Compound & Symmetry & System & Theory & Remark & Electron affinity (EA) [eV] \\
\hline
LiC₂HO₂ (110) surface & P-1 & 8.9-Å-thick slab & PBEsol & - & 3.71 \\
matlockite-type BaFI (100) surface & P4/nmm & 6.9-Å-thick slab & PBEsol+D3 & - & 0.78 \\
AuBa₂O₂I (11-20) surface & R-3m & 4.3-Å-thick slab & rev-vdW-DF2 & - & 1.85 \\
SnZrS₄ & Cm & two-dimensional crystal, thickness of 4 layers & HSE06+D3 & - & 6.06 \\
wolframite-type ScNbO4 & P2/c & (110) surface, 11.0 Å film & GAM & - & 3.41 \\
CaRbCsCl₄ (100) surface & I4mm & 13.3-Å-thick slab & GAM & - & 1.48 \\
PbZnF₆ (11-20) surface & R-3 & 13.1-Å-thick slab & PBEsol & - & 7.35 \\
CaSnO3 & Pnma & (100) surface, 8.5 Å film & N12 & - & 4.32 \\
Cs₃ClBr₂ (10-10) surface & P-3m1 & 8.7-Å-thick slab & PBEsol & - & 1.71 \\
Ba2AuCuAs2 & P-6m2 & (11-20) surface, 4.4 Å film & HSE06 & - & 1.97 \\
uranium oxide selenide (100) surface & P4/nmm & 5.7-Å-thick slab & r2SCAN & - & 4.11 \\
PtNiO₃ (11-20) surface & R-3 & 10.3-Å-thick slab & r2SCAN & not the ground state & 6.33 \\
potassium azide (11-20) surface & R-3m & 10.3-Å-thick slab & mBEEF & - & 1.06 \\
Zn₂CuP₂O₈ (001) surface & P-1 & 12.3-Å-thick slab & r2SCAN & - & 5.98 \\
PtHgCl₆ & C2/m & two-dimensional crystal, thickness of 3 layers & rVV10 & - & 5.78 \\
Zn₂SrCs₂Se₄ (110) surface & C2/m & 12.2-Å-thick slab & PBEsol & - & 2.98 \\
HgP₂ (001) surface & P4₃2₁2 & 9.8-Å-thick slab & PBEsol & - & 3.61 \\
Cu2InAlTe4 & I-42m & (100) surface, 15.2 Å film & HISS & - & 3.63 \\
ordered GaTe₀.₂₅Se₀.₂₅S₀.₅ & Pm & two-dimensional crystal, 1-layer & mTASK & doubtful & 2.70 \\
WZn₂O₄ (001) surface & C2/c & 10.8-Å-thick slab & r2SCAN & doubtful: the cells may differ in a second way, such as a distortion that only some of them made, so their differences needn't come from the stated change & 3.31 \\
ordered HgS₀.₅Se₀.₅ (110) surface & I-42d & 10.6-Å-thick slab & r2SCAN+rVV10 & - & 4.96 \\
ordered SrSe₀.₈Te₀.₂ (100) surface & I4/m & 14.9-Å-thick slab & HSE06 & - & 2.06 \\
InZnNO (100) surface & Pca2₁ & 5.9-Å-thick slab & r2SCAN+D3(BJ)-ATM & - & 4.28 \\
VRbCl₆ (010) surface & C2/m & 13.8-Å-thick slab & HSE06 & - & 6.11 \\
SrSiAs₂O₈ & - & thin (100)-oriented layer, around 12 Å in thickness, indices relative to the ordered structure's axes & HISS & - & 8.05 \\
WMoS3Se & Pmc21 & sheet, 3 layers & r2SCAN+D3(BJ) & doubtful & 5.01 \\
ordered Mg₀.₅Zn₀.₅Te (010) surface & Pna2₁ & 4.4-Å-thick slab & HSE06 & - & 2.67 \\
caesium tribromide (010) surface & Pnma & 13.1-Å-thick slab & PBEsol & - & 3.84 \\
RuTlF6 & R-3m & (11-20) surface, 7.7 Å film & HSE06 & - & 6.53 \\
elemental silicon (110) surface & P2₁/m & H-terminated 9.7 Å slab & HSE06 & - & 3.41 \\
Sr₂SbBr (001) surface & I4₁/amd & 10.0-Å-thick slab & r2SCAN & - & 2.49 \\
P₂WO₈ & - & two-dimensional crystal & HISS & - & 8.27 \\